Calculated properties

Formula; Case; Functional; Remark; Isotropic component of the germanium-73 hyperfine tensor [MHz]; ⁷³Ge axial hyperfine parameter b (defined by A∥ = a + 2b) [MHz]
diamond-cubic Ge; Ga(Ge)–N(Ge) complex, at the measured lattice, charge -1, spin 1/2, about C3v symmetry, nucleus: Ge with 4 Ge at 2.45 to 2.47 Å, 6.36 Å from the atom with the most spin, mean of 6 alike; r2SCAN on HSE06 geometries; "the cell is far too small for this state; sensitive to the k-mesh; the isotropic part lacks core polarization"; -16.7; -0.45